Task: estimate the PBEsol result for the band of the symmetric N-H stretch of weakly hydrogen-bonded NH2 bonded to Si (2 modes per cell) at the reacting site after the step N-MoF5* + N2H4 → N-MoF4(NHNH2)* + HF (earlier: MoF6 binds at N-H and loses F as HF; one surface proton had also moved) on β-Si₃N₄(0001) with NH₂ and NH coverages of 6.0 and 6.0 nm⁻² (1.5 nm² cell) (remark: not checked against measurements; the product may have lower forms).
Answer: infrared band strength per cell for out-of-plane polarisation 0.5 km/mol